DD-r²SCANH with spin-orbit coupling run on Ge3AsP2 (space group C2/m) finished: calculated energy gap = 1.07 eV
G0W0 with spin-orbit coupling run on TlLaF4 (space group P4/mmm) finished: calculated energy gap = 6.57 eV
r²SCAN run on Th2Al (space group I4/mcm) finished: calculated energy gap = 0.00 eV; vs lab value: band gap 0 eV (C16 (Al2Cu type), a metal, no gap)
an optimally tuned hybrid with spin-orbit coupling run on La2Zr2O7 (space group Fd-3m) finished: calculated energy gap = 6.19 eV